monoclinic V2TaN [No. 12] by r2SCAN => E_form -0.85 eV atom⁻¹
tetragonal AlGaSrS4 [No. 125] by LAK (remark: doubtful: it includes the strain energy of another functional's geometry) => E_form -1.58 eV atom⁻¹
tetragonal Ga4Co5Fe [No. 123] by r2SCAN (remark: doubtful) => E_form -0.21 eV atom⁻¹
rhombohedral TaTiCN [No. 160] by BEEF-vdW (remark: doubtful: it includes the strain energy of another functional's geometry) => E_form -1.07 eV atom⁻¹
tetragonal NbTa2 [No. 139] by r2SCAN => E_form 0.00 eV atom⁻¹
orthorhombic PtK2IBr3 [No. 38] by TPSS (remark: doubtful: it includes the strain energy of another functional's geometry) => E_form -1.12 eV atom⁻¹
tetragonal Sn2Nb [No. 139] by PBEsol => E_form -0.17 eV atom⁻¹
tetragonal NiTaHf2 [No. 123] by r²SCAN+rVV10 => E_form -0.16 eV atom⁻¹
monoclinic V2KBr3Cl3 [No. 8] by MS-PBEl (remark: doubtful: it includes the strain energy of another functional's geometry) => E_form -1.42 eV atom⁻¹
hexagonal TiNi6SiGe3 [No. 187] by LAK (remark: doubtful: it includes the strain energy of another functional's geometry) => E_form -0.31 eV atom⁻¹
orthorhombic Pd2NiCoZr2Ge3 [No. 38] by r2SCAN => E_form -0.56 eV atom⁻¹
hexagonal Ca2NCl [No. 194] by r2SCAN => E_form -1.82 eV atom⁻¹
tetragonal CdMg5YLa [No. 123] by SevenNet-0 (machine-learned potential) => E_form -0.14 eV atom⁻¹
monoclinic Bi2Ga2Pt4ZrHf3 [No. 5] by HSE06 => E_form -1.02 eV atom⁻¹
tetragonal Sr3SiO5 [No. 130] by r²SCAN+D3(BJ) => E_form -3.28 eV atom⁻¹
rhombohedral CuAg6 [No. 166] by r2SCAN => E_form 0.05 eV atom⁻¹
LiZnCdGaSe4 [I-4] by PBEsol => E_form -0.75 eV atom⁻¹
Cs2IrCl4Br2 [I4/mmm] by r2SCAN => E_form -1.42 eV atom⁻¹
tetragonal AuRhBa4 [No. 123] by r2SCAN => E_form -0.39 eV atom⁻¹
tetragonal Au3BaGe [No. 129] by HSE06 => E_form -0.53 eV atom⁻¹
orthorhombic AgScTe2O8 [No. 65] by r2SCAN => E_form -1.49 eV atom⁻¹
cubic GaCu2Mn [No. 225] by HSE06 (remark: doubtful: it includes the strain energy of another functional's geometry) => E_form -0.13 eV atom⁻¹
tetragonal Ga3MgBa [No. 119] by OFR2 (remark: doubtful: it includes the strain energy of another functional's geometry) => E_form -0.44 eV atom⁻¹
orthorhombic TiTe [No. 62] by PET-MAD-S 1.6 (machine-learned potential) => E_form -0.76 eV atom⁻¹
monoclinic Y6SiS5 [No. 12] by LDA (remark: doubtful: it includes the strain energy of another functional's geometry) => E_form -2.06 eV atom⁻¹
tetragonal AuRhFe2 [No. 139] by PET-OMat-S (machine-learned potential) => E_form 0.03 eV atom⁻¹
rhombohedral AlB6N4P3 [No. 160] by PET-OMat-S (machine-learned potential) => E_form -0.47 eV atom⁻¹
tetragonal CuIr2Ta [No. 139] by HSE06 (remark: doubtful: it includes the strain energy of another functional's geometry) => E_form -0.56 eV atom⁻¹
orthorhombic Ag4CuRh4 [No. 44] by r²SCAN+rVV10 (remark: doubtful: it includes the strain energy of another functional's geometry) => E_form 0.26 eV atom⁻¹
monoclinic Cu4Ag2AsPS8 [No. 6] by HSE06 => E_form -0.31 eV atom⁻¹
monoclinic AuAg3Ca2Ge2S4Se4 [No. 3] by TM (remark: doubtful: it includes the strain energy of another functional's geometry) => E_form -0.62 eV atom⁻¹
monoclinic V3Te4Se2 [No. 8] by rMS-RPBEl (remark: doubtful: it includes the strain energy of another functional's geometry) => E_form -0.42 eV atom⁻¹